First-principles data

Formula & Case & Theory & Remark & Mo 3d5/2 XPS peak position on a Fermi-referenced binding-energy scale calibrated with one measured line [eV] & Mo 3d5/2 binding energy shift relative to the substrate peak [eV] & Initial-state term of ΔE$_B$(Mo 3d5/2) relative to the substrate line [eV] & Final-state relaxation term in BE(Mo 3d5/2) − BE(substrate Mo 3d5/2) [eV] \\
\hline
bare Mo(110) & surface Mo atom (bonded to 10 Mo, and to 2 C and Ru of the adsorbate; 0.1 Å below the adsorbate-free surface's top heavy atom) beside intact adsorbed tricarbonyl(1,3-cyclohexadiene)ruthenium, coverage 0.89 per nm² & r²SCAN ΔSCF on r²SCAN+rVV10 geometries & its lab check passed, but had no case like this & 227.46 & -0.44 & -0.40 & -0.04 \\